Calculated properties

Within SevenNet-0 (machine-learned potential), ordered Mo0.5W0.5O3 (P4mm) ((001) biaxial strain, ε∥ = -2.4%, ε⊥ = 0) is found to have a lowest optical phonon at the zone centre (negative if imaginary) of -149.4 cm⁻¹.